Computed values

Within r2SCAN+rVV10, the reaction O-H* + HfCl4 → O-HfCl3* + HCl (first ligand exchange) on α-cristobalite SiO2(101) with 2.4 OSiMe3 and 2.4 OH per nm² (1.63 nm² supercell) is found to have a Bader partial charge of the reacting oxygen atom at the transition state of -1.49 e, a Bader partial charge of the reacting hydrogen atom at the transition state of 0.48 e, a Bader partial charge of the reacting hafnium atom at the transition state of 2.49 e and a Bader partial charge of the reacting chlorine atom at the transition state of -0.47 e.

The reaction O-H* + HfI4 → O-HfI3* + HI on a-Al$_2$O$_3$ with an OH site density of 7.2 sites/nm² (surface cell area 1.11 nm²) was studied in r2SCAN+rVV10 (remark: one patch of a glass that a learned potential made; other bonds change too; the slab has a lower form), where its atoms-in-molecules (AIM) charge of the reacting O atom at the transition state equals -1.37 e, its atoms-in-molecules (AIM) charge of the reacting H atom at the transition state equals 0.20 e, its atoms-in-molecules (AIM) charge of the reacting Hf atom at the transition state equals 2.32 e and its atoms-in-molecules (AIM) charge of the reacting I atom at the transition state equals -0.24 e.